UCrB4 [Pbam] by r2SCAN -> magnetization M 0.0 μ_B/atom
Tl2MnF8 [P-1] by r2SCAN+U -> magnetization M 0.0 μ_B/atom
LiEuCo4P4 [P4/mmm] by r2SCAN -> magnetization M 0.8 μ_B/atom
Fe2Co [P-3m1] by r2SCAN -> magnetization M 2.4 μ_B/atom
Ni4O(PO4)2 [P-1] by r2SCAN+U -> magnetization M 0.0 μ_B/atom
CoPd5Pt6 [Immm] by r2SCAN -> magnetization M 0.5 μ_B/atom
Rh2Pt6Zn [C2/m] by r2SCAN -> magnetization M 0.3 μ_B/atom
Fe4Ni4Rh5 [I4/m] by r2SCAN -> magnetization M 1.5 μ_B/atom
NaLiPuCl5 [C2/c] by r2SCAN+rVV10 -> magnetization M 0.6 μ_B/atom
CeMg12 [I4/mmm] by r2SCAN -> magnetization M 0.0 μ_B/atom
Fe2RhCl8 [Cm] by r2SCAN+U+rVV10 -> magnetization M 0.0 μ_B/atom
NaAgRuCl6 [P-31c] by r2SCAN -> magnetization M 0.0 μ_B/atom
Ni2Pt [Fmm2] by r2SCAN -> magnetization M 0.7 μ_B/atom
Rb3BaAc2O6 [C2/m] by r2SCAN -> magnetization M 0.1 μ_B/atom
TiCrGe [P-62m] by r2SCAN -> magnetization M 0.6 μ_B/atom
C10H12MnN2O6 [C2/c] by r2SCAN+rVV10 -> magnetization M 0.0 μ_B/atom
MgRhOsO6 [P42nm] by r2SCAN -> magnetization M 0.0 μ_B/atom
KCuPuBr5 [C2/c] by r2SCAN+U -> magnetization M 0.6 μ_B/atom
Zr2CoNi3Si4 [P-4m2] by r2SCAN -> magnetization M 0.0 μ_B/atom
PuRuSi [Pnma] by r2SCAN -> magnetization M 0.0 μ_B/atom
VNi3Pd2 [Cmmm] by r2SCAN -> magnetization M 0.0 μ_B/atom
La7Fe2Zn [P4/mbm] by r2SCAN -> magnetization M 0.0 μ_B/atom
NaGd(SeO4)2 [P-1] by r2SCAN -> magnetization M 0.6 μ_B/atom
Ba2AuIn3 [Cm] by r2SCAN -> magnetization M 0.1 μ_B/atom